First-principles data

SevenNet-l3i5 (machine-learned potential) gives tetragonal MnPtSb (P4_2/mmc) a modulus of rigidity (Hill average) of 28.46 GPa, an E_VRH of 79.51 GPa, an elastic stiffness constant C11 of 159.2 GPa, an elastic stiffness constant C12 of 115.0 GPa, an elastic stiffness constant C13 of 114.8 GPa and an elastic stiffness constant C33 of 152.0 GPa. HSE06@PBE gives trigonal MgZn5O6 (P3m1) a computed energy gap of 2.70 eV. PET-OMAD-S (machine-learned potential) gives a Sn substitutional on In in delafossite AgInO2 (R-3m) (1-in-7 replacement) a ΔE_sub of -0.13 eV. PBE predicts that a (100) slab of tetragonal BaCuGaP2 (I-4m2) (7.9 Å thin film) has an ionization potential (IP) of 3.64 eV. RPBE+D3 gives a neutral Ge vacancy (4-fold site) in trigonal SnSi4C3Ge2 (P3m1) (30-atom cell, μi = μi(pure element)) (remark: doubtful: it includes the strain energy of another functional's geometry) a ΔEf of -0.35 eV. PBEsol predicts that the (110) surface of chalcopyrite CuGaSe2 (I-42d) (7.9 Å film) has a mean distance to the closest neighbouring atom of 2.354 angstrom, a slab thickness between the outermost nuclei of 6.641 angstrom and a minimum atomic pair distance r_min of 2.304 angstrom. r2SCAN predicts that cubic Si2C (Fd-3m) has an average volume per atom of 11.0 Å³ per atom. r2SCAN gives the (100) surface of Al2NP (P-4m2) (8.9 Å film) an E_surf of 1.06 J m-2. PET-OMat-S (machine-learned potential) predicts that monoclinic Fe2CoNi3 (C2) has a bulk elastic modulus of 186 GPa. PBE+D3(BJ) gives a Ti substitutional on Ta (8-fold site) in tetragonal Ta2Se (P4/nmm) (1-in-16 replacement) a ΔE_sub of -1.13 eV. PBE+D3(BJ) gives trigonal RhAsI (P3m1) an average volume per atom of 21.9 Å³ per atom. r2SCAN+D3(BJ) predicts that a (001) slab of CaSi (≈8-Å-thick layer) has a workfunction of 3.54 eV. r2SCAN gives a (100) slab of tetragonal Bi2NbVO8 (I-4m2) (7.4 Å thin film) an E_vac − E_CBM of 4.07 eV. PBE predicts that hexagonal antiperovskite Ba3NSb (P63/mmc) (remark: doubtful) has a one-third of the trace of the high-frequency dielectric tensor of 10.54 and an orientationally averaged refractive index in the long-wavelength limit of 3.247. PBEsol gives tetragonal Fe4Co (I4/m) a total magnetic moment per atom of 2.28 μB/atom. PBE predicts that an In substitutional on Sn (site 8 of 10) in triclinic Sn5Ge (P1) (1-in-20 replacement) has a mean density of states in a window of roughly ±0.4 eV centred on EF of 0.169 states/eV per atom.